Simulation summary

Formula & Space group & Theory & Remark & ΔHf [eV per atom] \\
\hline
Au₂C & #194 & RPA@r²SCAN & doubtful: it includes the strain energy of another functional's geometry & 1.49 \\
Cr7Ge & Pm-3 & BEEF-vdW & - & 0.04 \\
Sc₄Ga₂CN & #164 & r2SCAN & - & -1.02 \\
TiRuIr6 & P4/mmm & MACE-MPA-0 (machine-learned potential) & - & -0.35 \\
Li₂SiSe₃ & #9 & HSE06 & - & -0.99 \\
Pb₂ZnSnS₄ & #25 & PBEsol & - & -0.47 \\
Ta₈CoSi₃ & #89 & PBEsol & - & -0.54 \\
Mg₅Cu₃ & #65 & r²SCAN+SOC & doubtful: it includes the strain energy of another functional's geometry & -0.01 \\
ScPdPtSn & #216 & HSE06 & - & -1.10 \\
RuCuAl₄ & #166 & r2SCAN & - & -0.29 \\
FeNi₃B₂ & #42 & PBEsol & not the ground state & -0.31 \\
Li₈SF₆ & #148 & r2SCAN & - & -2.74 \\
BaAuIn₂Ge & #107 & OFR2 & - & -0.58 \\
AlB₃N₃As & #8 & AM05 & doubtful: it includes the strain energy of another functional's geometry & -0.48 \\
V₂Ir₃In & #123 & r2SCAN & - & -0.43 \\
MgHfPtZn & #216 & LDA & - & -0.66 \\